DFT results

With r2SCAN+rVV10, we obtain for the reaction O-[C3H9Si]* + Hf(OiPr)4 → O-Hf(OiPr)3* + [C3H9Si]OiPr (Hf(OiPr)4 = tetraisopropoxohafnium) at a full inhibitor layer of (dimethylamino)trimethylsilane (bound by SiMe3(NMe2) + H* → SiC3H9* + C2H7N; 2.8 per nm²) on amorphous SiO$_2$ with 4.1 OH/nm² (1.45 nm² supercell) (remark: not checked against measurements; an unconfirmed saddle; one patch of a glass that a learned potential made; the slab has a lower form) an energy of the transition state with respect to the separated reactants of 1.25 eV and a barrier height measured from the adsorbed state of 2.08 eV.

Calculations on the reaction Ru(C6H6)(chd) → Ru(chd)* + C6H6* (Ru(C6H6)(chd) = (benzene)(1,3-cyclohexadiene)ruthenium) on clean ruthenium (0001) surface (1.01 nm² supercell) with r2SCAN+rVV10 (remark: this method missed its lab check on barriers; a higher saddle may lie on the way; crowded by its periodic images; the saddle covers only part of the step) yield an energy of the transition state with respect to the separated reactants of -3.10 eV.

Calculations on the reaction Hf(NMe2)4 → C8H23HfN4* + H* (by C-H scission; Hf(NMe2)4 = tetrakis(dimethylamido)hafnium) at a full inhibitor layer of butyl(dimethylamino)dimethylsilane (bound by SiMe2(nBu)(NMe2) → SiC8H20N* + ½ H2; 1.3 per nm²), less one molecule per cell, on clean copper (111) surface (1.48 nm² supercell) with r2SCAN+rVV10 (remark: not checked against measurements) yield an energy of the transition state with respect to the separated reactants of -0.50 eV and a barrier height measured from the adsorbed state of 0.99 eV.

Calculations on the reaction MoCl5 → MoCl4* + Cl* at a full inhibitor layer of (dimethylamino)dimethyl(octyl)silane (bound by SiMe2(nOct)(NMe2) → SiC11H26N* + CH3*; 1.3 per nm²), less one molecule per cell, on clean tungsten (110) surface (1.48 nm² supercell) with rev-vdW-DF2//r2SCAN+rVV10 (remark: not checked against measurements; from a constrained structure, not a true saddle; other bonds change too; the inhibitors move aside, over an unknown barrier) yield an energy of the transition state with respect to the separated reactants of -5.85 eV, a barrier height measured from the adsorbed state of 0.49 eV and an E$_{TS}$(inhibited) − E$_{TS}$(uninhibited), each at its best site of 0.29 eV.